DFT results

1. amorphous Si3N4 with 4.3 NH2 and 4.3 NH per nm², reaction N-H* + RuCpEt(CO)2 → N-Ru(C5H5)(CO)2* + C2H6 (RuCpEt(CO)2 = dicarbonyl(cyclopentadienyl)(ethyl)ruthenium), 1.16 nm² cell: r2SCAN+rVV10 (remark: this method missed its lab check on barriers; its edge-sharing tetrahedra may be unusually reactive; one patch of a glass that a learned potential made; the slab has a lower form) E_a from the adsorbed state 2.24 eV, ΔE_TS (vs. separated reactants) 1.43 eV
2. ionizing collision of an electron with a free CoI3 molecule producing CoI2 + I⁺ + 2e: ωB97M-V//ωB97X-D3(BJ) (remark: not checked against measurements; unsure, as CCSD(T) disagrees; includes a large, rough spin-orbit shift) minimum energy thermochemically required for the reaction at 0 K 10.83 eV
3. one Ta atom on suspended monolayer 1H-MoS2 where the two S atoms of one column are both exchanged for O: RPBE on r2SCAN+rVV10 geometries (remark: the same calculation in r2SCAN+rVV10 missed its lab check) E_TS (through-sheet penetration, free atom = 0) -1.50 eV, saddle-point energy for permeation through the sheet, relative to an adatom on the pristine sheet 0.81 eV
4. the gas-phase reaction RhCl3 → RhCl2 + Cl: a collision-limit estimate on PBE0-D3(BJ) (remark: not checked against measurements; a ground state's spin is unsure) log10 of an upper bound on the high-pressure rate constant in s⁻¹ at 200 °C -5.8, log10 of an upper bound on the high-pressure rate constant in s⁻¹ at 300 °C -2.0, log10 of an upper bound on the high-pressure rate constant in s⁻¹ at 400 °C 0.7
5. one N atom replacing one O atom in amorphous In-Zn oxide (In:Zn atomic ratio 1:2), at an O site originally bonded to Zn at 1.96 Å, Zn at 2.03 Å, In at 2.06 Å, In at 2.46 Å: r²SCAN (remark: a learned potential made the glass; not checked against measurements, and a related check on crystals missed; a single hole may be bound too weakly; one site in one model) donor ionization energy (+/0) 0.51 eV, (0/-) defect level below the bottom of the conduction band 0.35 eV, (+/0) defect level above the top of the valence band 0.31 eV, acceptor ionization energy (0/-) 0.47 eV
6. aqueous half-reaction [Ru(NH3)5(H2O)]³⁺ + e⁻ ⇌ [Ru(NH3)5(H2O)]²⁺: PBE0-D3(BJ)/SMD//B3LYP-D4 with 12 explicit outer waters (remark: the method's mean absolute error on like measurements is 0.19 V) standard potential E° vs. SHE 0.11 V
7. lone Mo atom adsorbed on Ir(111) with both in-plane lattice constants expanded by 3%: r2SCAN+rVV10 (remark: this method missed its lab check on metal adatoms; the program warned about an electronic state) E_ads (vs. isolated atom, negative = bound) -5.416 eV
8. the gas-phase dissociative ionization e⁻ + ReOF2 → ReF2 + O⁺ + 2 e⁻: CCSD(T)//ωB97X-D3(BJ) (remark: not checked against measurements; a large triples correction) minimum energy thermochemically required for the reaction at 0 K 20.21 eV